First-principles data

MACE-MPA-0 (machine-learned potential) predicts that cubic LiTaFeSn (F-43m, no. 216) has a formation energy of -0.2 eV/atom.

DFT (r2SCAN) predicts that rhombohedral Pd3Cu2 (R-3m, no. 166) has a formation energy of 0.0 eV/atom.

DFT (r2SCAN) predicts that tetragonal Zr4Ni (I4/m, no. 87) has a formation energy of -0.1 eV/atom.

MACE-MPA-0 (machine-learned potential) predicts that hexagonal LuCuSi (P63/mmc, no. 194) has a formation energy of -0.7 eV/atom.

AM05 gives tetragonal NbAu4Ag (P4/mmm, no. 123) (remark: doubtful: it includes the strain energy of another functional's geometry) a formation energy of -0.1 eV/atom.

DFT-PBEsol predicts that fergusonite LuNbO4 (C2/c) has a formation energy of -3.2 eV/atom.

DFT (LDA) gives TaAg (Cmme) (remark: doubtful: it includes the strain energy of another functional's geometry) a formation energy of 0.1 eV/atom.

r²SCAN+D3(BJ) predicts that trigonal TaNbS4 (P-3m1, no. 164) ((2,2) superlattice) has a formation energy of -1.3 eV/atom.

vdW-DF gives orthorhombic CsRb3Pt2Bi2Sb2 (Amm2, no. 38) ((1,1) superlattice) (remark: doubtful: it includes the strain energy of another functional's geometry) a formation energy of -0.5 eV/atom.

hybrid DFT (HSE06) gives trigonal CoNiIr4Si4 (P-3m1, no. 164) ((2,2) superlattice) a formation energy of -0.7 eV/atom.

DFT-PBEsol predicts that monoclinic Co2Cu2NiAg (Cm, no. 8) ((2,2) superlattice) has a formation energy of 0.2 eV/atom.

r²SCAN+SOC predicts that Ta2Ti2WRu3 (P4/mmm) (4 + 4 superlattice) has a formation energy of -0.5 eV/atom.